Computed values

Q: What does HSE06 ΔSCF on r2SCAN geometries give for an O atom (neighbours Ga at 1.85 Å (which has 4 O), Zn at 1.87 Å (3 O), Zn at 1.95 Å (4 O); 3.82 Å from the defect) at an O vacancy holding one H (charge +1; as H on metal; the missing O was bonded to 2 In and 1 Zn; nearest metals In at 2.0 Å, In at 2.2 Å, Zn at 2.6 Å, Ga at 3.4 Å and Ga at 3.6 Å) in amorphous InGaZnO4 (remark: not checked against measurements; a learned potential made the glass; includes a lasting rearrangement of the glass; without the cell's charged background, about 0.2 eV higher per unit of positive charge)?
A: The core-level O 1s binding-energy shift (relative to its element's mean in the defect-free film) is 0.68 eV.

Task: estimate the PBEsol ΔSCF on r2SCAN+rVV10 geometries result for an O atom (in Cl3H2HfO3Zr; bonded to H, Hf and Zr) of the adsorbed product of the step Hf-O-H* + ZrCl4 → Hf-O-ZrCl3* + HCl (earlier: HfCl4 binds at O-H and loses Cl as HCl, then H2O replaces the grafted group's Cl with OH, releasing HCl (three times)) on low-cristobalite SiO2 (101) facet terminated by single silanols at 4.9/nm² (θ = 0.61 nm⁻²) (remark: not checked against measurements; the product may have lower forms).
Answer: core-level O 1s binding-energy shift (relative to O bonded to 2 H in gaseous H2O) -1.45 eV